Relaxed structures from a DFT study of an ordered monolayer of the thiol C12H23F3S (R-SH → RS* + H*, R = 12,12,12-trifluorododecyl, H* on a surface anion) on bare rutile TiO2(110)

They can include metastable forms, forms that only their symmetry keeps from distorting, and reference structures, such as a clean host or a free molecule. Many lattices were held, and may come from another functional. Learned potentials proposed many of the starting structures, and made any amorphous part.

A slab (24 C, 6 F, 52 H, 39 O, 2 S and 18 Ti atoms), relaxed in rev-vdW-DF2 with the first 27 atoms held:
141
Lattice="7.142 5.2301 0 -3.8299 5.23 0 0 0 48" pbc="T T F"
H -3.136 5.734 1
H -0.756 7.477 1
H 1.625 9.221 1
H -0.01 4.998 1.433
H 2.371 6.741 1.433
O -1.346 6.812 1.391
H 4.751 8.485 1.433
O 1.035 8.555 1.391
O 3.415 10.299 1.391
O -1.915 2.615 2.001
O 0.466 4.358 2.001
O 2.846 6.102 2.001
Ti 0 0 3.27
Ti 2.381 1.743 3.27
O 0.441 1.895 3.27
Ti -0.725 3.487 3.27
Ti 4.761 3.487 3.27
O 2.821 3.639 3.27
O -1.89 5.078 3.27
Ti 1.656 5.23 3.27
O 5.202 5.382 3.27
O 0.491 6.821 3.27
Ti 4.037 6.973 3.27
O 2.871 8.565 3.27
O -1.915 2.615 4.538
O 0.466 4.358 4.538
O 2.846 6.102 4.538
O -3.81 5.218 5.295
O -1.406 6.977 5.308
O 0.935 8.697 5.314
Ti -2.578 6.137 6.452
Ti 2.091 9.541 6.476
O 0.036 2.456 6.55
Ti -1.904 2.617 6.595
O 2.417 4.197 6.552
Ti 0.48 4.355 6.596
O -1.457 4.507 6.556
O 4.81 5.946 6.551
Ti 2.871 6.083 6.589
O 0.928 6.245 6.574
O 3.299 7.981 6.561
Ti -0.232 7.839 6.726
O -3.799 5.212 7.813
O 2.374 1.742 7.882
O 0.96 8.72 7.895
O -1.91 2.629 8.545
O 0.486 4.363 8.56
O 2.874 6.049 8.559
Ti 3.329 10.435 9.581
O 0.413 1.862 9.849
Ti 1.647 5.264 9.781
Ti 2.349 1.759 9.949
Ti -0.774 3.46 9.932
O -1.895 5.085 9.949
O 5.249 5.386 9.903
O 0.494 6.798 9.926
Ti 4.122 6.981 9.925
O 2.907 8.572 9.882
O 2.885 3.65 10.021
Ti 0.954 8.714 10.028
O -1.895 2.603 11.096
O 0.518 4.298 11.174
O 2.83 6.139 11.154
H 0.99 3.617 11.755
H 2.404 6.804 11.798
H -0.015 0.705 12.009
S 2.089 1.855 12.327
S 1.675 8.661 12.361
H -2.543 4.838 12.585
C -3.001 5.832 12.723
H 2.742 4.543 13.062
H -1.423 1.954 13.492
C 4.443 3.472 13.848
C 3.421 4.597 13.928
H 3.924 5.58 13.867
H 0.117 7.727 13.945
C 0.265 0.765 14.13
H -0.112 2.91 14.199
C -0.671 1.959 14.305
H 6.847 5.071 14.359
H 0.818 5.48 14.566
H 1.337 8.791 14.678
H 1.094 0.813 14.86
H 3.985 8.189 15.015
C 2.622 4.475 15.226
H 2.155 3.472 15.266
H 1.998 6.545 15.35
C 1.54 5.538 15.406
C -1.38 1.913 15.657
H -1.956 3.997 15.799
H 5.277 6.154 15.773
C 4.71 8.229 15.854
H 3.318 4.521 16.089
H -1.021 6.409 16.192
H -0.632 1.975 16.473
H 2.165 9.121 16.599
C 0.804 5.379 16.737
H 0.346 4.371 16.781
C -0.268 6.433 17.005
H 0.187 7.442 16.964
H 3.505 7.075 17.226
C 3.969 8.081 17.183
C 2.899 9.14 17.428
H 3.361 10.146 17.4
H 1.547 5.405 17.561
H 1.019 2.023 17.862
H 4.703 8.11 18.013
H 4.148 4.713 18.223
H -1.411 5.227 18.392
C -0.961 6.239 18.353
H 2.237 3.065 18.605
C 1.792 2.052 18.655
H 1.705 7.947 18.785
C 2.169 8.953 18.756
H 5.375 5.787 18.908
C 4.927 4.779 19.009
H -0.203 6.261 19.163
H -0.766 2.8 19.6
H 2.902 8.978 19.582
H 2.326 5.5 19.905
C 1.139 1.847 20.021
H 0.713 0.827 20.076
C 0.052 2.872 20.341
H 0.464 3.893 20.254
C 4.278 4.651 20.387
H 3.546 6.708 20.364
H 3.86 3.637 20.517
C 3.175 5.693 20.583
H 1.916 1.887 20.806
H 5.049 4.768 21.17
F -2.633 3.678 21.308
C -0.506 2.673 21.753
H -0.986 1.686 21.861
C 2.629 5.729 21.985
C -1.528 3.707 22.142
F -1.037 4.982 22.072
F 1.591 6.614 22.104
F 2.155 4.504 22.389
H 0.304 2.728 22.498
F 3.575 6.099 22.899
F -1.996 3.529 23.407

A slab (24 C, 6 F, 52 H, 39 O, 2 S and 18 Ti atoms), relaxed in rev-vdW-DF2 with the first 27 atoms held:
141
Lattice="-8.5913 1.7433 0 1.4492 -6.9734 0 0 0 48" pbc="T T F"
H -6.449 -4.726 1
H -4.068 -2.983 1
H -1.687 -1.239 1
H -3.322 -5.462 1.433
H -0.941 -3.719 1.433
O -4.658 -3.648 1.391
O -2.277 -1.905 1.391
H -7.152 -0.232 1.433
O -8.488 1.582 1.391
O -0.466 -4.358 2.001
O -6.676 -0.872 2.001
O -4.296 0.872 2.001
O -5.202 -5.382 3.27
Ti -1.656 -5.23 3.27
O -2.821 -3.639 3.27
Ti -4.761 -3.487 3.27
Ti 0.725 -3.487 3.27
O -6.701 -3.335 3.27
O -0.441 -1.895 3.27
Ti -2.381 -1.743 3.27
O -4.321 -1.591 3.27
Ti -5.486 0 3.27
Ti 0 0 3.27
O -1.94 0.152 3.27
O -0.466 -4.358 4.538
O -6.676 -0.872 4.538
O -4.296 0.872 4.538
O -4.747 -3.49 5.29
O -2.346 -1.727 5.308
O 0.003 -0.02 5.31
Ti -5.976 -4.386 6.44
O -2.393 -4.218 6.54
Ti -3.491 -2.558 6.49
O -0.892 -6.25 6.571
Ti -2.836 -6.098 6.594
Ti -0.463 -4.369 6.576
O -7.106 -2.771 6.561
O -0.014 -2.472 6.559
O -4.734 -1.03 6.562
Ti -6.67 -0.872 6.578
O -6.218 1.018 6.557
Ti -1.178 -0.886 6.748
O -4.719 -3.516 7.807
O -7.118 -5.219 7.897
O -2.376 -1.772 7.878
O -6.714 -0.849 8.549
O -2.809 -6.098 8.557
O -0.493 -4.33 8.572
Ti -4.761 -3.489 9.57
Ti 0.708 -3.472 9.738
O -6.663 -3.304 9.829
O -4.367 -1.631 9.846
O -5.165 -5.388 9.851
Ti -5.43 0.049 9.897
Ti -1.69 -5.286 9.965
O -2.835 -3.631 10.03
O -0.412 -1.881 10.048
O -1.933 0.127 9.982
Ti -8.569 1.737 9.954
Ti -2.429 -1.76 10.172
O -4.297 0.841 11.1
O -0.391 -4.417 11.177
O -6.647 -0.919 11.167
H 0.119 -5.042 11.782
H -6.23 -1.507 11.83
S -6.788 -4.555 12.288
H -3.091 -4.03 12.458
S -2.715 -1.62 12.474
H 0.139 -1.669 12.738
C -2.923 -3.28 13.244
H -6.022 0.721 13.24
C -8.179 0.937 13.362
H -0.808 -3.591 13.451
H -1.964 -5.785 13.947
H -3.837 -3.225 13.861
H -7.036 -1.448 14.029
C -6.815 0.708 14.009
C -1.705 -3.636 14.09
H -0.373 -0.693 14.126
H -5.137 -5.443 14.713
C -1.798 -5.022 14.732
H 0.335 -5.354 14.821
H -4.667 -0.951 14.757
C -6.811 -0.635 14.75
H -1.565 -2.87 14.877
H -2.677 -5.067 15.403
H -5.77 -3.111 15.444
C -0.528 -5.361 15.516
C -5.508 -0.963 15.478
H -7.647 -0.653 15.477
H -2.24 -0.533 15.502
C -5.564 -2.317 16.19
H -5.287 -0.168 16.216
C -2.035 0.268 16.24
H -0.327 -4.558 16.254
H -3.425 -2.651 16.282
H -8.481 1.714 16.321
H -4.564 -4.812 16.94
H -6.43 -2.329 16.882
H -2.895 0.261 16.938
C -4.294 -2.663 16.968
H -0.995 -2.207 16.982
C -0.755 -0.057 17.012
C -4.362 -4.014 17.682
H -4.094 -1.868 17.713
C -0.798 -1.408 17.724
H 0.885 -6.23 17.755
H -2.229 -4.381 17.773
H -7.251 -0.008 17.799
H -5.227 -4.019 18.372
H -1.657 -1.427 18.42
C -3.093 -4.352 18.464
H 0.236 -3.888 18.524
C -8.112 0.008 18.496
H -4.79 0.468 18.512
C -3.183 -5.674 19.227
H -2.882 -3.538 19.182
C 0.401 -3.064 19.246
H -7.904 0.818 19.219
H -1.049 -5.993 19.429
H -6.055 -1.648 19.425
H -4.074 -5.655 19.881
H -0.484 -3.053 19.909
C -1.944 -5.956 20.077
C -6.944 -1.615 20.081
H -7.207 -3.782 20.151
H -3.653 -1.15 20.171
H -1.794 -5.123 20.786
C -7.071 -2.934 20.844
H -6.785 -0.789 20.797
C -3.521 -0.295 20.854
F -4.716 -3.342 20.959
F -1.168 -0.71 20.976
H 0.646 -4.662 21.515
H -4.397 -0.272 21.522
C -5.877 -3.257 21.702
C -2.327 -0.606 21.718
F -6.004 -4.454 22.344
F -2.458 -1.788 22.384
F -5.651 -2.308 22.661
F -2.097 0.362 22.658

A slab (12 C, 3 F, 27 H, 26 O, 1 S and 12 Ti atoms), relaxed in rev-vdW-DF2 with the first 18 atoms held:
81
Lattice="-6.2106 3.4867 0 -4.7614 -3.4867 0 0 0 48" pbc="T T F"
H -10.278 0.504 1
H -7.898 2.247 1
H -7.152 -0.232 1.433
H -4.771 1.511 1.433
O -8.488 1.582 1.391
O -6.107 3.325 1.391
O -6.676 -0.872 2.001
O -4.296 0.872 2.001
Ti -2.381 -1.743 3.27
O -4.321 -1.591 3.27
O -9.032 -0.152 3.27
Ti -5.486 0 3.27
Ti 0 0 3.27
O -1.94 0.152 3.27
O -6.651 1.591 3.27
Ti -3.105 1.743 3.27
O -6.676 -0.872 4.538
O -4.296 0.872 4.538
O -8.578 1.739 5.313
O -6.199 3.479 5.305
Ti -7.404 2.596 6.477
O -4.713 -1.025 6.571
O -8.605 -0.723 6.56
O -2.345 0.71 6.574
Ti -9.848 0.807 6.595
Ti -4.277 0.855 6.568
O -6.219 1.025 6.562
Ti -6.676 -0.865 6.688
O -10.951 0.004 7.884
O -8.559 1.719 7.854
O -6.675 -0.844 8.57
O -4.289 0.893 8.562
Ti -8.572 1.728 9.641
O -4.259 -1.58 9.932
Ti -5.412 0.045 9.925
O -1.949 0.112 9.932
Ti -3.15 1.736 9.942
O -8.994 -0.114 10.008
Ti -0.023 0.007 9.999
O -6.666 1.599 10.011
O -4.275 0.871 11.102
O -6.596 -0.946 11.18
H -6.063 -1.584 11.782
H -7.669 0.931 12.326
S -4.859 -3.102 12.376
H -2.379 -0.334 12.786
C -1.399 -0.581 13.233
C -7.38 1.397 13.283
H -8.451 -1.146 13.403
H -6.302 1.181 13.402
H -1.401 -0.165 14.255
H -9.235 1.066 14.342
C -8.121 -0.781 14.395
C -8.18 0.747 14.415
H -7.07 -1.113 14.515
H -4.433 0.113 14.567
H -5.284 2.376 15.317
H -7.808 1.123 15.389
C -4.146 0.548 15.546
C -4.23 2.073 15.482
H -3.093 0.248 15.713
H -5.237 -2.025 15.794
H -8.712 -0.996 16.467
H -6.071 0.243 16.49
C -5.017 -0.049 16.651
C -4.925 -1.572 16.756
H -3.87 -1.873 16.899
H -1.171 -0.667 17.089
H -4.732 0.402 17.623
H -6.836 -1.868 17.727
C -5.777 -2.142 17.891
C -0.895 -0.173 18.039
H -6.056 3.041 18.245
F -8.156 0.571 18.282
H -5.486 -1.66 18.844
H -2.857 -0.494 18.942
C -1.795 -0.694 19.164
C -7.877 1.314 19.407
F -6.618 0.95 19.804
H -1.557 -0.194 20.117
F -8.738 0.873 20.378

A slab (12 C, 3 F, 27 H, 26 O, 1 S and 12 Ti atoms), relaxed in rev-vdW-DF2 with the first 18 atoms held:
81
Lattice="-6.2106 3.4867 0 -4.7614 -3.4867 0 0 0 48" pbc="T T F"
H -10.278 0.504 1
H -7.898 2.247 1
H -7.152 -0.232 1.433
H -4.771 1.511 1.433
O -8.488 1.582 1.391
O -6.107 3.325 1.391
O -6.676 -0.872 2.001
O -4.296 0.872 2.001
Ti -2.381 -1.743 3.27
O -4.321 -1.591 3.27
O -9.032 -0.152 3.27
Ti -5.486 0 3.27
Ti 0 0 3.27
O -1.94 0.152 3.27
O -6.651 1.591 3.27
Ti -3.105 1.743 3.27
O -6.676 -0.872 4.538
O -4.296 0.872 4.538
O -10.96 -0.006 5.305
O -8.578 1.742 5.315
Ti -7.402 2.6 6.479
O -4.716 -1.024 6.572
O -8.607 -0.722 6.561
O -2.346 0.711 6.575
Ti -9.846 0.81 6.593
Ti -4.276 0.857 6.568
O -6.221 1.026 6.562
Ti -6.675 -0.861 6.689
O -10.95 0.007 7.884
O -8.56 1.722 7.856
O -6.683 -0.845 8.572
O -4.297 0.891 8.563
Ti -8.551 1.747 9.642
O -4.256 -1.572 9.939
Ti -5.439 0.058 9.944
O -1.943 0.12 9.929
Ti -3.15 1.711 9.925
Ti -4.736 -3.439 10.002
O -9.009 -0.112 10.016
O -6.673 1.591 10.008
O -4.277 0.873 11.104
O -6.61 -0.948 11.183
H -6.164 -1.649 11.784
H -8.082 0.638 12.342
S -5.083 -3.258 12.379
H -3.713 -1.296 12.787
C -3.775 -2.304 13.238
C -8.617 0.508 13.298
H -8.738 -0.584 13.422
H -5.872 0.764 13.425
H -4.177 -2.172 14.258
C -6.322 0.561 14.416
C -7.761 1.078 14.431
H -7.746 2.181 14.355
H -6.324 -0.541 14.538
H -3.53 0.8 14.592
H -5.429 2.297 15.338
H -8.234 0.84 15.404
C -5.46 1.202 15.505
C -4.032 0.66 15.571
H -4.064 -0.434 15.74
H -6.01 -2.569 15.823
H -7.919 -1.082 16.51
H -5.944 1.062 16.489
C -3.2 1.312 16.675
C -1.778 0.763 16.785
H -1.811 -0.333 16.934
H -3.776 -2.549 17.133
H -3.719 1.181 17.646
H -5.681 -0.986 17.747
C -5.743 -2.077 17.919
C -4.335 -2.652 18.081
F -7.618 1.006 18.333
H -5.845 3.241 18.299
H -6.297 -2.199 18.87
H -3.442 -0.869 18.969
C -3.573 -1.94 19.202
C -8.413 0.981 19.457
F -8.449 -0.323 19.873
H -4.126 -2.005 20.153
F -7.736 1.684 20.419

A slab (12 C, 3 F, 27 H, 26 O, 1 S and 12 Ti atoms), relaxed in rev-vdW-DF2 with the first 18 atoms held:
81
Lattice="4.7614 3.4867 0 -3.8299 5.23 0 0 0 48" pbc="T T F"
H -3.136 5.734 1
H -0.756 7.477 1
H -0.01 4.998 1.433
H 2.371 6.741 1.433
O -1.346 6.812 1.391
O 1.035 8.555 1.391
O -1.915 2.615 2.001
O 0.466 4.358 2.001
Ti 0 0 3.27
Ti 2.381 1.743 3.27
O 0.441 1.895 3.27
Ti -0.725 3.487 3.27
O 2.821 3.639 3.27
O -1.89 5.078 3.27
Ti 1.656 5.23 3.27
O 0.491 6.821 3.27
O -1.915 2.615 4.538
O 0.466 4.358 4.538
O -3.817 5.223 5.305
O -1.434 6.972 5.314
Ti -0.262 7.834 6.478
O 0.049 2.465 6.568
O 2.415 4.196 6.574
Ti 0.468 4.358 6.564
O -1.459 4.511 6.559
Ti -2.705 6.044 6.594
O 0.919 6.252 6.564
Ti -1.908 2.61 6.691
O -3.807 5.24 7.88
O -1.413 6.947 7.86
O -1.908 2.633 8.574
O 0.459 4.38 8.558
Ti -1.411 6.98 9.645
O 0.514 1.913 9.931
Ti -0.658 3.526 9.94
O 2.818 3.598 9.923
Ti 1.615 5.207 9.923
Ti 0.032 0.024 10.001
O -1.879 5.098 10.018
O 0.493 6.829 10.001
O 0.509 4.332 11.096
O -1.857 2.553 11.189
H 3.35 5.332 11.785
H -0.886 6.048 12.27
S 4.444 3.739 12.374
H 1.032 2.23 12.769
C 1.009 1.211 13.2
H -1.522 4.699 13.203
C -1.433 5.8 13.197
H 1.314 6.227 13.416
H 0.646 1.308 14.235
H 0.922 4.734 14.28
C 0.856 5.838 14.345
C -0.608 6.269 14.398
H -0.651 7.374 14.458
H -1.163 2.913 14.628
H -1.078 5.888 15.327
H 3.23 4.87 15.438
C -1.634 2.483 15.534
C 1.644 6.339 15.555
H 1.548 7.443 15.615
H 1.096 3.111 15.924
H 1.184 5.948 16.484
H 0.736 1.539 16.658
C 0.601 2.63 16.79
C -0.89 2.964 16.781
H -1.02 4.058 16.884
H 3.31 3.175 17.274
H -1.368 2.524 17.678
H -0.939 6.835 17.984
C 2.781 2.695 18.116
C 1.297 3.067 18.078
H 1.185 4.16 18.207
F -2.946 5.025 18.552
H 0.785 2.602 18.943
C 3.427 3.116 19.438
F 1.243 6.606 19.487
H 3.369 4.21 19.575
C 1.048 7.964 19.551
H 2.908 2.649 20.292
F -3.16 4.894 20.733
